DFT results

HSE06 gives a neutral N interstitial in La3RhAl3Ge2 (P31m) (27-atom cell) a density of states within about 0.4 eV of the Fermi level of 0.306 states/eV per atom.
HISS predicts that a substitutional Na impurity at the Ca site (site 2 of 3) in Ca2MgAg3 (P-3m1, No. 164) (1 in 12) has a density of states within about 0.4 eV of the Fermi level of 0.408 states/eV per atom.
BEEF-vdW gives Ta2Zn3Al3 (Pmmm) a density of states within about 0.4 eV of the Fermi level of 0.331 states/eV per atom.
mBEEF gives Nb14MoRh (P4/mmm, No. 123) a density of states within about 0.4 eV of the Fermi level of 1.039 states/eV per atom.
HSE12 gives a neutral Fe vacancy (site 1 of 3) in Fe5NiB6 (Amm2, No. 38) (36-atom cell) a density of states within about 0.4 eV of the Fermi level of 0.176 states/eV per atom, a spin polarisation near the Fermi level of -10.97 %, a net spin moment of the cell of 29.92 μB and a largest spin moment on one atom of 2.550 μB.
OFR2 gives a neutral Co vacancy (15-fold site) in Co5Si3 (P63/mcm) (32-atom cell) a density of states within about 0.4 eV of the Fermi level of 0.735 states/eV per atom, a spin polarisation near the Fermi level of -46.16 %, a net spin moment of the cell of 12.85 μB and a largest spin moment on one atom of 0.999 μB.
HSE03 gives a neutral Al-on-Pt antisite (site 1 of 2) in Pt3Cu2Al10 (I4/mmm) (30-atom cell) a density of states within about 0.4 eV of the Fermi level of 0.295 states/eV per atom.
rVV10 predicts that a neutral S vacancy (site 1 of 4) in TiSn3S4Se4 (Pm, No. 6) (24-atom cell) has a density of states within about 0.4 eV of the Fermi level of 0.339 states/eV per atom.
PBEsol+D3 gives Br substituting for Te in CuSbTe (P213) (1 in 8) a density of states within about 0.4 eV of the Fermi level of 0.526 states/eV per atom.
r²SCAN+rVV10 predicts that a neutral La vacancy (site 2 of 5) in La14YAl (P4/mmm, No. 123) (32-atom cell) has a density of states within about 0.4 eV of the Fermi level of 1.476 states/eV per atom.
r²SCAN+D3(BJ) predicts that CdI2-type PdTe2 has a density of states within about 0.4 eV of the Fermi level of 0.426 states/eV per atom.
LDA gives a substitutional Pt impurity at the Au site (next to 2 Au and 10 Ni) in Ni13Au3 (Amm2, No. 38) (1 in 6) a density of states within about 0.4 eV of the Fermi level of 1.546 states/eV per atom, a net spin moment of the cell of 15.5 μB and a largest spin moment on one atom of 0.643 μB.
MS-B86bl predicts that BaLaPd2As2 (P-3m1, No. 164) has a density of states within about 0.4 eV of the Fermi level of 0.328 states/eV per atom.
OFR2 predicts that a substitutional Ge impurity at the Ta site in alpha-Ta2C (P-3m1, No. 164) (1 in 18) has a density of states within about 0.4 eV of the Fermi level of 0.268 states/eV per atom.
r2SCAN predicts that a neutral N-on-C antisite in Ti6CN (P-31c, No. 163) (48-atom cell) (remark: doubtful: the average over energy may be far from the value at the Fermi level itself, and can even change the other way) has a density of states within about 0.4 eV of the Fermi level of 0.816 states/eV per atom.
r²SCAN+D3(BJ)-ATM+SOC gives a neutral Hf vacancy in ScHfZr6 (Amm2, No. 38) (32-atom cell) a density of states within about 0.4 eV of the Fermi level of 1.003 states/eV per atom.
PBEsol predicts that Ag substituting for Cu in Hf6PdCu (C2/m) (1 in 4) has a density of states within about 0.4 eV of the Fermi level of 0.839 states/eV per atom.
r2SCAN predicts that a neutral Pd vacancy (12-fold site) in YPd5Sn (P4/mmm) (28-atom cell) has a density of states within about 0.4 eV of the Fermi level of 0.209 states/eV per atom.
r²SCAN+D3(BJ) gives the neutral N interstitial in Ca4Mg (Cc, No. 9) (30-atom cell) a density of states within about 0.4 eV of the Fermi level of 0.954 states/eV per atom.
AM05 gives a substitutional Pd impurity at the Ru site in RuIr3 (I4/mmm, No. 139) (1 in 8) a density of states within about 0.4 eV of the Fermi level of 0.915 states/eV per atom.
LDA gives Ta2PtAl3 (P63/mmc) a density of states within about 0.4 eV of the Fermi level of 0.389 states/eV per atom.
GFN1-xTB (tight binding) predicts that a neutral Si vacancy (site 5 of 6) in Si11C (P-4m2) (48-atom cell) has a density of states within about 0.4 eV of the Fermi level of 0.274 states/eV per atom.
PBEsol gives a neutral Zr vacancy in ZrMo2 Laves phase (24-atom cell) a density of states within about 0.4 eV of the Fermi level of 0.848 states/eV per atom.
HISS gives a substitutional Mo impurity at the Sn site in Ti3Sn (Pm-3m, No. 221) (1 in 8) a density of states within about 0.4 eV of the Fermi level of 0.756 states/eV per atom.